Computed values

Formula & Space group & Theory & Remark & PbO$_2$–SnO$_2$ mixing energy (P42/mnm endmembers as reference) [meV atom⁻¹] \\
\hline
Sn3PbO8 & Immm & PBE+D3 & doubtful: the cell and its end members may not have kept one structure & 10.38 \\